{"formula": "isolated Co adatom on Mo(110) with 25% Pt in the top layer", "xc": "r2SCAN+rVV10", "remark": "functionals disagree on its spin; the added element's arrangement is assumed", "d_min(adatom–Mo) at the lowest-energy adsorption site [Å]": 2.39, "elevation above the unadsorbed surface's outermost atom at the energetically lowest site [Å]": 1.60, "net Bader charge at the lowest-energy adsorption site [e]": -0.06, "adatom local spin magnetic moment, magnitude, by Hirshfeld analysis at the energetically most favorable site [μ_B]": 1.99}